Simulation summary

cubic gallium arsenide in F-43m, fully relaxed (001)[100] shear deformation by DFT-r2SCAN -> min. Ga-As distance at max. stress (neighbors defined at zero strain) 2.41 Å, largest separation of initially neighbouring gallium and arsenic atoms at the highest stress reached 2.60 Å
cubic copper in Fm-3m, decohesion at a (111) layer of iron atoms substituting for copper, 4.52 Fe atoms/nm² (1 per 4 primitive surface cells), charge-neutral supercell, cleaved between atomic layers 2.06 Å apart by DFT-r2SCAN (remark: this method missed its lab check) -> change in relaxed work of separation per Fe atom (bulk-to-surface segregation energy, negative if embrittling) 0.04 eV, relaxed (W_sep − W_sep,pure)/W_sep,pure 0.9 %
diffusion of subsurface H toward the Al-terminated θ-CuAl2(001) surface, hydrogen at 1.4 atoms per nm², moving from its lowest energy minimum at depths of 2.15 to 4.3 Å to its lowest at depths up to 2.15 Å by rev-vdW-DF2 (remark: not checked against measurements; a site at another depth inside the film is more stable; only for the fall into a nearer minimum, so the whole way out may be far slower) -> pre-exponential factor at 300 °C 1.1e+13 s⁻¹
gas-phase dissociative electron attachment e⁻ + Cu(nacnac)(CO) → Cu(CO)⁻ (as loosely held pieces) + nacnac, nacnac: N,N'-dimethyl-2,4-pentanediiminato by B2GP-PLYP-D3(BJ)//ωB97X-D3(BJ) (remark: not checked against measurements; a ground state's spin is unsure; spin-contaminated) -> thermochemical onset at 0 K 4.28 eV
elementary step Hf(NH2)Cl2* → Hf(NH2)Cl* + Cl* at the Hf/N-terminated (100) surface of HfN by harmonic transition-state theory on rev-vdW-DF2 (remark: this method missed its lab check on barriers; the program warned about an electronic state) -> log10 of the reverse rate constant in s⁻¹ at 300 °C, per site at unit coverages 8.9
Na adsorbed on free-standing single-layer 2H-MoS2 by dielectric-dependent range-separated hybrid r²SCAN -> ground-state charge for electron chemical potential at midgap 1 e, upper limit of the stable charge-state range 1 e, smallest stable q (signed) 0.00 e
IrSi(011) slab with one C atom substituted at the Ir site 0.8 Å below its Si-terminated surface, carbon atom shifts off its nominal site on relaxing, crystal axes b < a < c by r²SCAN+rVV10 on rescaled rev-vdW-DF2 geometries (remark: the same calculation in rev-vdW-DF2 missed its lab check on pure metals; reference state: a whole plane shifted sideways, so it may depend on the slab's size) -> seg. energy (ref. like site at depth 3.5 Å, negative favors this site) -0.14 eV
gas-phase dissociation Co(NMe2)2⁺ → Co(NMe2)⁺ + NMe2 by ωB97M-V//ωB97X-D3(BJ) (remark: not checked against measurements; a ground state's spin is unsure) -> dissociation energy D_0 2.75 eV
In2O3 (Ia-3) with Sc on 6.25% of the In sites (1.9×10²¹ cm⁻³), periodic array of neutral dopants, site beside 6 O, at the undoped r2SCAN lattice, site symmetry 2, no spin-orbit coupling by HSE06 on r²SCAN geometries (remark: this method missed its lab check; another form is close in energy, and other methods may prefer it) -> calculated energy gap change due to doping, between the band edges of host character 0.187 eV
Al(CH3)Cl2* → AlCl2* + CH3* on Al/Rh-terminated RhAl(110) by optB88-vdW//rev-vdW-DF2 (remark: this method puts whole depositions too far uphill) -> reaction energy with each species adsorbed separately 0.12 eV
Zr(NMe2)4 adsorbed on hydroxylated α-Al2O3(0001), with 15.3 bridging OH per nm², adsorbed without dissociation, 0.73/nm² by RPBE-D3//r²SCAN+rVV10 (remark: not checked against measurements) -> adsorption energy (negative if bound) -1.55 eV
Al2SiO5 on GaN(0001), model's 23 O atoms bonded to one Al and one Si in the amorphous Al2SiO5 in a stack by PBEsol on HSE06 geometries (remark: atoms' shifts narrowly missed their lab check; one small model of the interface) -> ⟨ΔE_B⟩ of O 1s (initial state, zero at the mean line inside the amorphous Al2SiO5) -0.60 eV, minimum initial-state ΔBE(O 1s) vs. mean line in the a-Al2SiO5 interior -1.27 eV, maximum initial-state O 1s core-level shift relative to the mean line inside the amorphous Al2SiO5 0.14 eV
cubic cadmium sulfide in F-43m, interstitial Na (Na_i) by r²SCAN with HSE06 band edges (remark: a lower state may be missing) -> max. stable charge state q 1 e, lowest value of q among the stable charge states 0.00 e
gas-phase dissociative electron attachment e⁻ + ZrCl3(OMe) → ZrCl2(OMe)⁻ + Cl by PBE0-D3(BJ)//ωB97X-D3(BJ) (remark: not checked against measurements) -> thermochemical onset at 0 K 4.16 eV
gas-phase dissociation YCl2(OMe) → YCl(OMe) + Cl by ωB97M-V//ωB97X-D3(BJ) (remark: not checked against measurements) -> dissociation energy at 0 K 5.37 eV
clean Ru(0001) surface, reaction Hf(NO3)4 → Hf(NO3)4* (between the inhibitors) at a full inhibitor layer of acetylacetone (enol) (bound by Hacac → C5H7O2* + ½ H2; 2.5 per nm²), 1.57 nm² periodic slab model by optB88-vdW//r²SCAN+rVV10 (remark: not checked against measurements; other bonds change too; the inhibitors move aside, over an unknown barrier) -> reaction energy from the separated reactants to the adsorbed products -3.88 eV